Computed values

orthorhombic Al₂B₄N₃As₃ (No. 38) was studied in BEEF-vdW, where its cell volume per atom equals 15.6 Å³ per atom.